Simulation summary

Formula	Space group	Method	Deformation potential constant E_1 for electrons [eV]
Cd₂MgSe₂S	Cmc2₁	strained cells' levels (r2SCAN, without spin-orbit coupling)	3.5